r²SCAN run on La2FeSn2 (C2/m, No. 12) finished: net spin moment = 0.00 μB per atom
r2SCAN+U run on LuNiO3 perovskite (P2_1/c, No. 14) finished: net spin moment = 0.20 μB per atom
r²SCAN run on ScTi3Co4 (P4/mmm, No. 123) finished: net spin moment = 0.36 μB per atom
r2SCAN+rVV10 run on CsCuAm2S4 (Cmcm, No. 63) finished: net spin moment = 1.50 μB per atom
r²SCAN run on CsKHgF6 (P3m1) finished: net spin moment = 0.00 μB per atom
r²SCAN run on La4GeSi (Pmmn, No. 59) finished: net spin moment = 0.00 μB per atom
r²SCAN run on YFe6Ge6 (P6/mmm) finished: net spin moment = 0.00 μB per atom
r2SCAN+rVV10 run on Rb3SrCu2Cl9 (P-3m1, No. 164) finished: net spin moment = 0.00 μB per atom
r²SCAN run on NaZn13-type LaCo13 finished: net spin moment = 1.60 μB per atom; vs expt.: saturation moment per atom 1.47 μB (NaZn13 type)
r²SCAN run on La2FeIr3As4 (P-4m2, No. 115) finished: net spin moment = 0.00 μB per atom
r2SCAN+U run on Na4LiVCl8 (Cmmm, No. 65) finished: net spin moment = 0.14 μB per atom
r²SCAN run on Sr2BiZrO6 (P2_1/c, No. 14) finished: net spin moment = 0.00 μB per atom